alpha-nickel monosulfide, pressurized to 5 GPa; LDA; average DOS within approximately ±0.2 eV of the Fermi level: 0.583 states/eV per atom; mean Fermi speed: 3.757 10⁵ m/s
ZrNb2C (space group P63/mmc); PBEsol; average DOS within approximately ±0.2 eV of the Fermi level: 1.010 states/eV per atom
orthorhombic Ti2ZrWN2 (space group Amm2); r2SCAN; average DOS within approximately ±0.2 eV of the Fermi level: 0.518 states/eV per atom; isotropically averaged Drude plasma energy: 3.660 eV; direction-averaged resistivity scaling figure of merit (ρ_0λ): 13.76 10⁻¹⁶ Ω m²
Rh (space group Fm-3m), at 15 GPa; PBEsol; average DOS within approximately ±0.2 eV of the Fermi level: 1.175 states/eV per atom; mean Fermi speed: 6.576 10⁵ m/s; arithmetic mean of the Voigt and Reuss shear moduli: 204.4 GPa; polycrystalline Young's modulus (Hill): 518.3 GPa; elastic stiffness c11: 571.4 GPa; elastic stiffness c12: 272.1 GPa [expt.: Rh (Fm-3m) at ambient pressure: Young's modulus 379 GPa (293 K, low reliability), C12 194 GPa (single crystal); Rh (fcc, Fm-3m) at ambient pressure: shear modulus 147 GPa, C11 413 GPa (300 K)]
tetragonal Ti2ZrC3 (space group I4/mmm); r2SCAN; average DOS within approximately ±0.2 eV of the Fermi level: 0.125 states/eV per atom; c-axis Drude plasma frequency: 3.234 eV; direction-averaged resistivity scaling figure of merit (ρ_0λ): 32.82 10⁻¹⁶ Ω m²; ρλ perpendicular to the c-axis: 35.32 10⁻¹⁶ Ω m²; c-axis resistivity–mean free path product: 28.77 10⁻¹⁶ Ω m²
Hf2ZrTaN4 (space group I-4m2); PBEsol; average DOS within approximately ±0.2 eV of the Fermi level: 0.349 states/eV per atom; arithmetic mean of the Voigt and Reuss shear moduli: 163.5 GPa; polycrystalline Young's modulus (Hill): 414.7 GPa; elastic stiffness c11: 665.9 GPa; elastic stiffness c12: 115.8 GPa; elastic stiffness c13: 112.8 GPa
tetragonal ZnNaGe (space group P4/nmm); WC (remark: doubtful); average DOS within approximately ±0.2 eV of the Fermi level: 0.283 states/eV per atom
NiAs-type CuSn; PBEsol; average DOS within approximately ±0.2 eV of the Fermi level: 0.329 states/eV per atom; mean Fermi speed: 11.56 10⁵ m/s; isotropically averaged Drude plasma energy: 8.239 eV; Drude plasma frequency for light polarized in the basal plane: 8.543 eV; c-axis Drude plasma frequency: 7.595 eV; direction-averaged resistivity scaling figure of merit (ρ_0λ): 8.963 10⁻¹⁶ Ω m²